DFT results

With HSEsol, we obtain for a (100)-oriented MgPb6S7 surface in C2/m, #12 (film 12.9 angstroms in thickness) a calculated band gap of 1.79 eV.
Calculations on a (100)-oriented CoTi2Ge2 surface in P4/mbm, #127 (film 12.1 angstroms in thickness) with PBEsol yield a calculated band gap of 0.00 eV.
With PBEsol+D3(BJ), we obtain for KLi7O4 in P-43m a calculated band gap of 3.98 eV.
With r2SCAN, we obtain for a (100)-oriented Co3Ni8 surface in C2/m, #12 (film 7.5 angstroms in thickness) a calculated band gap of 0.00 eV.
With HSE06, we obtain for BaSr2TeS2 in Cc a calculated band gap of 2.75 eV.
With HSE06, we obtain for a (010)-oriented Cu2HgGeSTe3 surface in Cm, #8 (film 8.5 angstroms in thickness) a calculated band gap of 1.53 eV.
Calculations on Ti3Fe5RuSi3 in Imm2, #44 with WC yield a calculated band gap of 0.28 eV.
Calculations on a (100)-oriented CaRu2C2 surface in I4/mmm, #139 (film 5.7 angstroms in thickness) with PBEsol yield a calculated band gap of 0.00 eV.